Simulation summary

Calculations on TaNbCo4 [P-3m1] with r²SCAN+rVV10 yield a near-Fermi-level density of states (DOS, window half-width ≈ 0.4 eV) of 1.191 states/eV per atom, a spin polarization near the Fermi level of -16.00 % and a highest spin magnetic moment among all atomic sites of 1.772 Bohr magnetons.

With r²SCAN, we obtain for bismuth niobate [Cmc2$_{1}$] a formation energy from the elements of -2.33 eV/atom.

With PBEsol, we obtain for Sc$_{6}$O [P$\bar{3}$1m] a near-Fermi-level density of states (DOS, window half-width ≈ 0.2 eV) of 1.466 states/eV per atom.

With HSE06, we obtain for Zr$_{3}$TiSe$_{8}$ [Immm] a mean atomic volume of 25.5 Å³/atom.

Calculations on TaNiCo2 [P4/mmm] with AM05 yield a magnetic moment per atom of 0.15 μ_B/atom.

With TPSS, we obtain for PbZrSe3 [Pm-3m] a median optical transition energy E$_{med}$ of 1.919 eV.

With AM05, we obtain for Y$_{3}$Ni$_{2}$Ag$_{3}$ [P$\bar{6}$2m] (remark: doubtful: it includes the strain energy of another functional's geometry) a formation energy from the elements of -0.33 eV/atom.

With r²SCAN, we obtain for HfTi$_{3}$C$_{2}$N$_{2}$ [Pmmm] (+0.5% biaxial strain in the (001) plane) a mean atomic volume of 10.5 Å³/atom.

With r²SCAN, we obtain for KScHfTiO$_{6}$ [F$\bar{4}$3m] a CBM effective mass of 0.77 m_e.

With PBEsol, we obtain for Ag$_{2}$MnGaSe$_{4}$ [Aem2] a mean atomic volume of 24.1 Å³/atom.

With r²SCAN, we obtain for SnHg$_{5}$Se$_{3}$TeS$_{2}$ [Cm] (remark: doubtful: it includes the strain energy of another functional's geometry) a formation energy from the elements of -0.17 eV/atom.

With r²SCAN, we obtain for ZrNb5C4 [P3m1] a near-Fermi-level density of states (DOS, window half-width ≈ 0.2 eV) of 0.560 states/eV per atom.

Calculations on BiMoN2 [R-3m] with RPA@r²SCAN (remark: doubtful: it includes the strain energy of another functional's geometry) yield a formation energy from the elements of 0.37 eV/atom.

With r²SCAN, we obtain for HfSnO4 [P-4m2] a formation energy from the elements of -2.80 eV/atom.

With r²SCAN+D3(BJ), we obtain for C$_{5}$H$_{5}$Br$_{5}$ [P2$_{1}$/c] (at 4 GPa) (remark: without LO-TO splitting) a top zone-centre optical mode of 3168 cm⁻¹.

With PET-OMat-S (machine-learned potential), we obtain for niobium monotelluride [P6$_{3}$/mmc] a formation energy from the elements of -0.02 eV/atom.

With MACE-MPA-0 (machine-learned potential), we obtain for cubic strontium calcium yttrium oxide (SrCaY4O8) [F-43m, #216] a bulk elastic modulus of 107 GPa.

Calculations on Bi$_{8}$Te$_{3}$ [R$\bar{3}$m] (-1% biaxial strain in the (0001) plane) with HSE06 yield a calculated energy band gap of 0.00 eV.

Calculations on NpSi2 [C2/c] (+2.4% uniaxial strain along [010]) with PBEsol yield a lattice constant a of 5.499 Å, a unit-cell edge length b of 5.612 Å, a lattice parameter c of 7.458 Å, a theoretical density of 9.071 g/cm3, a mean nearest-neighbour distance of 2.509 Å and a shortest Np–neighbor distance in the first coordination shell of 2.971 Å. In the lab, unstrained NpSi2 (ThSi2 type, I41/amd) shows a density of 9.03 g/cm³ (X-ray).

With rev-vdW-DF2, we obtain for VZr2SSe5 [Cm] a mean atomic volume of 22.8 Å³/atom.

Calculations on SnMoSe$_{4}$ [P2/m] with r²SCAN+rVV10 yield a calculated energy band gap of 0.00 eV.

With HSE06, we obtain for Cu$_{2}$HgSiSeTe$_{3}$ [Cm] (+2% biaxial strain in the (100) plane) a calculated smallest valence-to-conduction band gap at the same k-point of 0.623 eV.

Calculations on MnNbO$_{3}$ [R$\bar{3}$] with PET-OMat-S (machine-learned potential) yield a mean atomic volume of 12.1 Å³/atom.

Calculations on La2Ag2Cu [C2/m] with PET-MAD-S 1.6 (machine-learned potential) (remark: without LO-TO splitting) yield a top zone-centre optical mode of 169 cm⁻¹.